At the LAK ΔSCF on r2SCAN geometries level, an O atom (neighbours Ga at 1.86 Å (which has 4 O), Ga at 1.91 Å (5 O), In at 2.14 Å (5 O); 2.58 Å from the defect) at interstitial H (charge -1; as H on metal; nearest metals In at 1.8 Å, Ga at 2.1 Å, In at 2.3 Å, Ga at 3.3 Å and In at 3.4 Å) in amorphous In-Ga oxide (In:Ga = 1:1) (remark: not checked against measurements; a learned potential made the glass; usually not the lowest form at this charge; without the cell's charged background, about 0.2 eV higher per unit of positive charge) shows an O 1s BE shift vs. mean O BE of the defect-free film of -0.68 eV.

According to HSE06 ΔSCF, an O atom (bonded to 2 Si at 1.63 to 1.65 Å with an angle of 132°; 3.4 Å from the defect's centre; 1.7 Å into the amorphous SiO2 from the interface) at an O vacancy (charge 0; 0.3 Å into the Si from the interface) in a stack of SiO2 on Si(001) under 1.5% biaxial tension (remark: atoms' shifts narrowly missed their lab check; one small model of the interface) has an O 1s core-level shift relative to the same atom in the defect-free structure of 0.03 eV.